Calculated properties

rhombohedral TiZr2Hf2N5 (R3m, #160), Pb substituting for Hf (site 2 of 2), 1 in 8 / DFT-r2SCAN / density of states within about 0.4 eV of the Fermi level 0.307 states/eV per atom
CoCu (R-3m), (11-20) surface, 6.2 Å film / AM05 / work function 4.30 eV